Computed values

β-trisilicon tetranitride, Ge-Ge pair (Ge_Si–Ge_Si), charge -2, atom: N with 1 Si at 1.68 Å and 2 Ge at 1.78 to 1.97 Å, 1.8 Å from the defect
functional: PBEsol ΔSCF on r2SCAN geometries
remark: such values missed their lab check
N 1s XPS chemical shift vs. the equivalent site in the defect-free crystal: -1.90 eV
ΔEB(N 1s) relative to the perfect-crystal N site average: -1.80 eV

bare GaAs(110), N atom (bonded to 2 C and Hf; one of 2 alike) of intact adsorbed HfCp(NMe2)3, coverage 0.74 per nm²
functional: PBEsol ΔSCF on r2SCAN+rVV10 geometries
remark: not checked against measurements
core-level N 1s binding-energy shift relative to N bonded to 2 C and Hf in gaseous HfCp(NMe2)3, a mean over 3 such atoms: 0.24 eV

p(2×2) asymmetric-dimer reconstruction of clean Si(100), N atom (bonded to 2 C and Zr) of intact adsorbed ZrCp(NMe2)3, surface concentration Γ = 0.85 nm⁻²
functional: r2SCAN ΔSCF on r2SCAN+rVV10 geometries
remark: not checked against measurements; partly dissociated, with a bond stretched by over 18%
N 1s core-level shift (CLS) vs. gas-phase CpZr(NMe2)3 N bonded to 2 C and Zr, mean of 3 alike atoms: 0.41 eV
initial-state part of the N 1s shift (relative to N bonded to 2 C and Zr in gaseous ZrCp(NMe2)3, a mean over 3 such atoms): 2.06 eV
final-state (screening) part of the N 1s shift (relative to N bonded to 2 C and Zr in gaseous ZrCp(NMe2)3, a mean over 3 such atoms): -1.65 eV

Al0.25Ga0.75N/Si3N4 heterostructure formed on the polar surfaces of Al0.25Ga0.75N, N atom (bonded to 4 Si at 1.78 to 1.95 Å; 3.5 Å from the defect's centre; 3.5 Å into the amorphous Si3N4 from the interface at the metal face (0001) of Al0.25Ga0.75N) at an N vacancy (charge +3; 5.3 Å into the amorphous Si3N4 from the interface at the N face (000-1) of Al0.25Ga0.75N) in a stack
functional: r2SCAN ΔSCF on HSE06 geometries
remark: atoms' shifts narrowly missed their lab check; one small model of the interface; includes a wider rearrangement of the stack; atoms move off their sites; includes this model's interface dipole
N 1s binding energy shift referenced to the average in the interior of defect-free Al0.25Ga0.75N: 2.47 eV

4H-carborundum, Ge-N pair (Ge_Si–N_C), 4H polytype, charge +1, on the Si site with 4 C at 1.89 to 1.90 Å and the C site with 4 Si at 1.88 to 1.90 Å, atom: N with 3 Si at 1.88 to 1.89 Å and 1 Ge at 2.03 Å, part of the defect
functional: r2SCAN ΔSCF
remark: such values missed their lab check
N 1s core-level binding energy shift relative to substitutional N on the C site in charge state +1: -0.14 eV
initial-state contribution to the N 1s core-level shift relative to substitutional N on the C site in charge state +1: -0.05 eV
final-state contribution to the N 1s core-level shift relative to N on the C site in charge state +1: -0.09 eV

aluminium nitride (AlN), Al on the N site (Al_N), charge +4, atom: N with 5 Al at 1.93 to 2.07 Å, 2.1 Å from the defect
functional: HSE06 ΔSCF on r2SCAN geometries
remark: such values missed their lab check; metastable, as the same atoms form a lower defect
ΔEB(N 1s) relative to the perfect crystal: 2.67 eV

hydroxylated α-cristobalite SiO2(101) (single silanols, 4.9 OH/nm²), N atom (in C7H12HfNS; bonded to 2 C and Hf) of the adsorbed product of the step O-Hf(C5H5)(NMe2)2* + H2S → O-Hf(C5H5)(NMe2)(SH)* + HNMe2 (earlier: HfCp(NMe2)3 binds at O-H and loses NMe2 as HNMe2), surface concentration Γ = 0.61 nm⁻²
functional: PBEsol ΔSCF on r2SCAN+rVV10 geometries
remark: not checked against measurements; the product may have lower forms
core-level N 1s binding-energy shift relative to N bonded to 2 C and Hf in gaseous HfCp(NMe2)3, a mean over 3 such atoms: 0.52 eV

epitaxial Al0.25Ga0.75N constrained to the in-plane lattice of its GaN(0001) substrate, N atom (bonded to 3 Ga at 1.86 to 2.02 Å and 1 Al at 1.91 Å; 3.2 Å from the defect's centre; 6.0 Å into the Al0.25Ga0.75N from the interface at the Ga face (0001) of GaN) at an N vacancy (charge +3; 6.1 Å into the Al0.25Ga0.75N from the interface at the Ga face (0001) of GaN) in a stack
functional: HSE06 ΔSCF
remark: atoms' shifts narrowly missed their lab check; one small model of the interface; the alloy is an ordered stand-in; includes this model's interface dipole
N 1s binding energy shift referenced to the average in the interior of defect-free GaN: 1.23 eV

gallium mononitride (GaN), Be-Sn pair (Be_Ga–Sn_Ga), charge 0, atom: N with 1 Be at 1.86 Å, 2 Ga at 1.95 Å and 1 Sn at 2.03 Å, 1.9 Å from the defect
functional: HSE06 ΔSCF on r2SCAN geometries
remark: such values missed their lab check
ΔEB(N 1s) relative to the perfect crystal: -0.01 eV

pristine NiSi(010) in the Pnma setting with b as the smallest lattice parameter, N atom (bonded to 2 C and Ta, and to Ni of the surface) of intact adsorbed Ta(NMe2)5, surface concentration Γ = 0.44 nm⁻²
functional: r2SCAN ΔSCF on r2SCAN+rVV10 geometries
remark: not checked against measurements; the thin slab distorts; the surface is metastable, as it has a lower form; at best metastable, as a reacted form is lower
core-level N 1s binding-energy shift (relative to N bonded to 2 C and Ta in gaseous Ta(NMe2)5, a mean over 5 such atoms, after adding the adsorbate-free surface's work function): 0.38 eV
initial-state part of the N 1s shift (relative to N bonded to 2 C and Ta in gaseous Ta(NMe2)5, a mean over 5 such atoms, after adding the adsorbate-free surface's work function): 2.19 eV
final-state (screening) part of the N 1s shift (relative to N bonded to 2 C and Ta in gaseous Ta(NMe2)5, a mean over 5 such atoms, after adding the adsorbate-free surface's work function): -1.81 eV

hydroxylated hexagonal La2O3(0001) with a surface OH concentration of 10.0 × 10¹⁴ cm⁻², N atom (in C6H17N2OZr; bonded to 2 C and Zr; one of 2 alike) of the adsorbed product of the step O-Zr(NEtMe)3* + H2O → O-Zr(NEtMe)2(OH)* + HNEtMe (earlier: Zr(NEtMe)4 binds at O-H and loses NEtMe as HNEtMe), surface concentration Γ = 0.83 nm⁻²
functional: r2SCAN ΔSCF on r2SCAN+rVV10 geometries
remark: not checked against measurements; one of several forms of this termination; the surface is metastable, as it has a lower form; the product may have lower forms; a little less sure, as it converged slowly
ΔEB(N 1s) relative to N bound to 2 C and Zr in TEMAZr vapor: -1.55 eV
final-state (screening) part of the N 1s shift (relative to N bonded to 2 C and Zr in gaseous Zr(NEtMe)4): -0.67 eV

Al0.25Ga0.75N/SiO2 heterostructure formed on the polar surfaces of Al0.25Ga0.75N, N atom (bonded to 1 H at 1.01 Å, 1 Al at 1.91 Å and 2 Ga at 1.97 Å; bonded to the added H; 6.1 Å into the Al0.25Ga0.75N from the interface at the N face (000-1) of Al0.25Ga0.75N) at interstitial H (charge +1; 5.1 Å into the Al0.25Ga0.75N from the interface at the N face (000-1) of Al0.25Ga0.75N) in a stack
functional: HSE06 ΔSCF
remark: atoms' shifts narrowly missed their lab check; one small model of the interface
N 1s binding energy shift referenced to the average in the interior of defect-free Al0.25Ga0.75N: 1.25 eV